DFT results

When Ga₂Hf₅N₃ (R3̄m) is calculated with r2SCAN, the formation enthalpy is -1.3 eV atom⁻¹.